DFT results

Q: What does LDA give for NpFe2Ge2 [I4/mmm]?
A: The average DOS within approximately ±0.2 eV of the Fermi level is 2.462 states/eV per atom, the spin polarization around the Fermi energy is 74.27 % and the largest local magnetic moment (spin contribution) is 3.236 μB.

Q: What does rev-vdW-DF2 give for manganese ditelluride [No. 164]?
A: The average DOS within approximately ±0.2 eV of the Fermi level is 0.754 states/eV per atom, the average Fermi velocity is 3.711 10⁵ m/s, the spin polarization around the Fermi energy is -13.31 %, the largest local magnetic moment (spin contribution) is 2.977 μB and the energy relative to the R3̄m phase is -4.49 meV per atom.
When MnTe2 (pyrite, Pa-3) is measured, the ordered moment is 5 μB (for Mn).

Q: What does SCAN give for WCo₂ [No. 227]?
A: The average DOS within approximately ±0.2 eV of the Fermi level is 1.148 states/eV per atom, the spin polarization around the Fermi energy is -20.51 % and the largest local magnetic moment (spin contribution) is 1.797 μB.

Q: What does r2SCAN+rVV10 give for InTe [Fm-3m]?
A: The average DOS within approximately ±0.2 eV of the Fermi level is 0.473 states/eV per atom and the average Fermi velocity is 9.613 10⁵ m/s.

Q: What does SCAN+rVV10 give for AgHgF5 [C2/m] (on the lattice of CuHgF5)?
A: The average DOS within approximately ±0.2 eV of the Fermi level is 0.502 states/eV per atom.

Q: What does WC give for SrHg2P2 [P-3m1]?
A: The average DOS within approximately ±0.2 eV of the Fermi level is 0.052 states/eV per atom.

Task: estimate the r²SCAN result for CoPt₃Mn₄ [No. 12] (remark: not the ground state).
Answer: average DOS within approximately ±0.2 eV of the Fermi level 0.634 states/eV per atom, spin polarization around the Fermi energy -49.06 % and largest local magnetic moment (spin contribution) 3.919 μB

Task: estimate the GGA-PBEsol result for Ca4S3 [R-3m].
Answer: average DOS within approximately ±0.2 eV of the Fermi level 0.258 states/eV per atom, G_H 26.96 GPa, polycrystalline Young's modulus (Hill) 67.74 GPa, elastic modulus C11 87.55 GPa, elastic modulus C12 27.52 GPa and elastic modulus C13 24.79 GPa

Task: estimate the r²SCAN result for WCoNi₂ [No. 139] (remark: doubtful: the average over energy may be far from the value at the Fermi level itself, and can even change the other way).
Answer: average DOS within approximately ±0.2 eV of the Fermi level 0.778 states/eV per atom

Task: estimate the v2-sregTM result for vanadium monoselenide [No. 194] (under biaxial strain of +2.4% in the (101̄0) plane) (remark: not the ground state).
Answer: average DOS within approximately ±0.2 eV of the Fermi level 0.246 states/eV per atom, average Fermi velocity 2.359 10⁵ m/s, spin polarization around the Fermi energy 22.31 % and largest local magnetic moment (spin contribution) 2.577 μB

Task: estimate the r2SCAN+SOC result for BaSrNi₂Zn₂Ge₄ [No. 21].
Answer: average DOS within approximately ±0.2 eV of the Fermi level 0.473 states/eV per atom

Task: estimate the GGA-PBEsol result for Pt2Cu3Au3 [P2/m] (P2/m order with 53% unlike pairs).
Answer: average DOS within approximately ±0.2 eV of the Fermi level 0.400 states/eV per atom and relative energy vs. the P2/m ordering with 67% heteroatomic pairs 46.30 meV per atom